Simulation summary

| formula | symmetry | case | method | calculated band gap E_g [eV] |
|---|---|---|---|---|
| tetragonal Sc4AuAg3 | P4/mmm | - | HSE06 | 0.00 |
| Nb3N | P-6m2 | on the lattice of Re3N | WC | 0.00 |